W3VS4Te4 (P3m1) was studied in DFT-PBE (remark: doubtful: it includes the strain energy of another functional's geometry), where its formation energy equals -0.41 eV/atom.
Sn8S2Se3Te3 (Pmm2) was studied in SevenNet-l3i5 (machine-learned potential), where its formation energy equals -0.35 eV/atom.
Within DFT-r2SCAN, Al4C2Ge (R3m) (3 GPa) is found to have a density of states at the Fermi level of 0.212 states/eV per atom.
Li2TaSbO6 (P4/m) was studied in BLYP+U (remark: doubtful), where its hole mass (harmonic mean over directions) equals 1.667 m_e.
In3Al4P5As2 (Cm) was studied in DFT-PBE, where its volume equals 23.8 Å³/atom.
Within DFT-PBE, HfNiSi (F-43m) is found to have a volume of 16.3 Å³/atom.
AuGaO2 (P4/mmm) was studied in r2SCAN+D3(BJ) (remark: doubtful: the average over energy may be far from the value at the Fermi level itself, and can even change the other way), where its density of states within about 0.2 eV of the Fermi level equals 0.477 states/eV per atom.
ordered Ge0.5Si0.5O2 (I-4) (+1% [001] uniaxial strain) was studied in DFT-PBEsol, where its lattice constant a equals 4.971 Å, its lattice constant c equals 7.523 Å, its density equals 2.942 g/cm³, its mean distance to the nearest neighbour equals 1.650 Å, its shortest distance from Si to its first shell of neighbours equals 1.631 Å and its longest distance from Si to its first shell of neighbours equals 1.631 Å.
Within DFT (LDA), TiIrCoAl (Pmmm) is found to have a density of states within about 0.2 eV of the Fermi level of 0.725 states/eV per atom, a mean Fermi velocity of 2.849 10⁵ m/s, a spin polarisation near the Fermi level of 1.35 % and a largest spin moment on one atom of 0.404 μB.
Cd2SnGeO6 (R3) was studied in revPBE, where its hole mass (harmonic mean over directions) equals 2.064 m_e.
Within RPBE, Sr2ZrSnO6 (P4/mmm) (remark: doubtful: it includes the strain energy of another functional's geometry) is found to have a formation energy of -2.63 eV/atom.
Cd6S4TeSe (R3) was studied in DFT-PBEsol, where its mean electron effective mass equals 0.09 m_e.
NbVCo3Cu3 (P-4m2) was studied in SevenNet-l3i5 (machine-learned potential), where its bulk modulus equals 216 GPa.
Within DFT (LDA), Ag3Cu3Al2 (Pm) (fixed Ag3Cu3Sn2 cell) is found to have a theoretical band gap of 0.00 eV.
GeHf2N4 (P21/m) was studied in DFT-PBE, where its mean distance from the Hf site to its 4 nearest neighbours equals 2.065 Å.
Within PET-OMat-S (machine-learned potential), Ta2TiVO8 (Imm2) is found to have a bulk modulus of 194 GPa.